Simulation summary

DFT-r2SCAN run on CdPb2S3(01-12) surface (#164) finished: surface energy σ = 0.2 J m-2
Boltzmann equation in the hybrid HSE06 run on PtNiO3 (#161), temperature: 300 (remark: without scattering by spins) finished: average κ_L at 300 K (HSE06, BTE) = 45.35 W/(m·K), HSE06 Boltzmann-transport lattice thermal conductivity κ_l along the poorest-conducting direction at 300 K = 42.75 W/(m·K), κ_ph anisotropy ratio (max/min, 300 K, HSE06-BTE) = 1.18
DD-r2SCANH with spin-orbit coupling run on NaCs2P3O9 (#146) finished: bandgap difference (lowest direct − fundamental, DD-r2SCANH) = 0.18 eV
r2SCAN+U run on U2Ra2O7 (#74) finished: ρ = 8.72 g cm⁻³, decomposition energy ΔE_d (compound minus competing phases) = -85 meV per atom
DFT-HSE06 run on HoS2 (#2) (remark: 4f levels left out) finished: theoretical direct band gap = 3.25 eV
vdW-DF3-opt2 run on Mo2SnO8 (#12) finished: formation energy from the elements = -2.0 eV atom⁻¹
r2SCAN+D4 run on Ge5S6 (#12) finished: average volume per atom = 25 Å³/atom
DFT-r2SCAN run on Zn4Rb3As4I(210) surface (#123) finished: surface energy σ = 0.4 J m-2
time-dependent r2SCAN run on IrSr4O6 (#167) finished: main EELS peak energy (TDDFT) = 32.7 eV
r2SCAN+rVV10 run on Pt3S4 (Cmmm) finished: average volume per atom = 19 Å³/atom
Boltzmann equation in PET-MAD, on a structure that the potential relaxed and DFT didn't run on Mo3La2O12 (#15), temperature: 300 finished: off-diagonal share of the lattice thermal conductivity at 300 K in an MLIP-based BTE calculation = 30.68 %, four-phonon scattering fraction for heat-carrying phonons at 300 K (BTE, MLIP) = 8.3 %, phonon MFP at 50% of cumulative κ_L at 300 K from the Boltzmann transport equation with an MLIP = 12.2 nm, lattice thermal conductivity κ_a at 300 K (Boltzmann transport, ML potential) = 1.53 W/(m·K), MLIP-based phonon thermal conductivity in the b direction at 300 K from Boltzmann transport theory = 1.31 W/(m·K), lattice thermal conductivity along the c axis at 300 K (BTE, MLIP) = 1.22 W/(m·K)
r2SCAN+U run on CoPbSiO4 (#173) finished: shear modulus of elasticity = 27 GPa, E = 69 GPa